Computed values

[DFT-PBEsol] Fr3IrF6(110) surface (Fm-3m, no. 225), slab thickness = 6.8 Å (remark: doubtful: the cells may differ in a second way, such as a distortion that only some of them made, so their differences needn't come from the stated change): electron affinity = 1.69 eV
[DFT-r2SCAN] Sc6ZnIn (P4/mmm, no. 123), Cd_{Zn}, substituted fraction x = 1/4: lattice constant a = 4.479 Å, lattice constant c = 8.922 Å, mean distance from the doped site to its 12 nearest neighbours = 3.167 Å, change in volume per atom = 1.040 %
[WC] VMo4(001) surface (C2/m, no. 12), slab thickness = 5.3 Å (remark: doubtful: it includes the strain energy of another functional's geometry): surface energy = 3.36 J/m2
[DFT-r2SCAN] Ir3Ni7 (C2/m), neutral Ni vacancy (site 2 of 4), 30-atom cell: mean outward shift of the defect site's first shell of neighbours = -0.029 Å, largest shift of a host atom = 0.048 Å
[DFT-PBEsol] Ca2MgV2O8 (R-3m, no. 166): computed band gap = 3.29 eV
[DFT (LDA)] beta-U2N3: net moment = 0.56 μB/atom
[DFT-HSE06] FeRuCoNi (Fmmm) (remark: doubtful: it includes the strain energy of another functional's geometry): energy of formation = 0.04 eV/atom
[DFT-r2SCAN] Ta2VO6(010) surface (C2/m, no. 12), slab thickness = 5.6 Å: surface energy = 1.23 J/m2